Crystal & Case & Functional & Remark & Segregation energy from a substitutional site in bulk TiSi2 (negative if bound) [eV] \\
\hline
substitutional As on Si sites at the (131) twin boundary of C54-TiSi$_2$ & substituting on the most compressed Si site, one solute atom per 0.73 nm², with a the shortest axis and c the longest & r²SCAN & not checked against measurements & 0.15 \\